Simulation summary

formula	symmetry	case	theory	remark	mean NN distance [Å]	z<sub>max</sub> − z<sub>min</sub> of the slab's atomic positions [Å]	minimum distance between any two atoms [Å]
ZrTiFe2	P4/mmm	(110) surface, 10.7 Å film	r2SCAN	doubtful	2.599	9.354	2.536